Within r²SCAN+rVV10, CsScP2Se3S4 (C2) is found to have a me* (2° from a*) of 0.43 mₑ, an electron effective mass along the b axis of 0.56 mₑ and an electron m* at 2° relative to the c axis of 4.5 mₑ.
Na2CdHfO4 (P2/m) was studied in r2SCAN, where its me* (4° from [100]) equals 0.33 mₑ, its electron effective mass along the b axis equals 0.36 mₑ and its electron effective mass at 4° from the normal to the ab plane equals 0.52 mₑ.